amorphous gallium zinc oxide with an atomic Ga:Zn ratio of 1:5, interstitial H (charge 0; as H on metal; nearest metals Zn at 1.6 Å, Zn at 1.7 Å, Zn at 2.6 Å, Zn at 2.7 Å and Ga at 3.3 Å); LAK on r2SCAN geometries (remark: not checked against measurements; a learned potential made the glass; the structure isn't a minimum in HSE06; this form is never the stable one in HSE06); standard deviation of the whole ESR pattern from In, Ga and H hyperfine splittings 5.7 mT; standard deviation of the whole ESR pattern from In, Ga and H hyperfine splittings (without the nucleus that adds most) 1.4 mT; participation ratio of the spin (as a share of a cell of about 150 atoms) 0.117